Calculated properties

rev-vdW-DF2 predicts that the band of the bend of OH bonded to B and Hf (the higher in wavenumber of 2 such; one mode per cell) at the reacting site after the step B-O-H* + HfCl4 → B-O-HfCl3* + HCl (earlier: BCl3 binds at O-H and loses Cl as HCl, then H2O replaces the grafted group's Cl with OH, releasing HCl (twice)) on α-cristobalite SiO2(101) with 4.9 single silanols per nm² (1.6 nm² cell) (remark: such values missed their lab check in r2SCAN+rVV10; the product may have lower forms) has a harmonic wavenumber of 963 cm-1.